When the ligand transfer F* + BBr3 → Br* + BFBr2, which hands Br to a top Al atom (originally bonded to 3 O and 3 F) on (0001) surface of fluorinated α-Al2O3, 15.3 F atoms/nm² (1.37 nm² cell) is calculated with r2SCAN+rVV10 (remark: not checked against measurements; a surface atom is also pulled from its site; the product has a lower form), the energy of the separated products relative to the separated reactants is 2.19 eV and the product desorption energy is 0.48 eV.
We ran rev-vdW-DF2 on SiH2* → SiH* + H* on Mo(110) (remark: not checked against measurements) and found that its ΔE_r (each adsorbed species calculated separately) is -0.39 eV.
When the reaction MoCp2(NH)* + H* → MoCp(NH)* + CpH* on Mo/N-terminated β-Mo2N(001) is calculated with rev-vdW-DF2 (remark: this method puts whole depositions too far uphill; the program warned about an electronic state), the ΔE_r (each adsorbed species calculated separately) is -1.03 eV.
We ran HSE06-D3(BJ)//r2SCAN+rVV10 on the etch step (*O)3SiF + HF(g) + HF(g) → (*O)2SiF2 + *OH + HF(g) (HF breaking the Si-O back bond, with a second HF as the proton's relay) on amorphous SiO2 surface bearing 1.4 free OH groups per square nanometer (at the Si that starts bonded to F at 1.58, O at 1.63, O at 1.63 and O at 1.65 Å, whose 1.65 Å bond breaks, 1.45 nm² cell) (remark: not checked against measurements; one patch of a glass that a learned potential made; one site of one small amorphous model; the surface is metastable, as it has a lower form) and found that its overall reaction energy at the best site identified (reactants and products both separated) is -2.05 eV.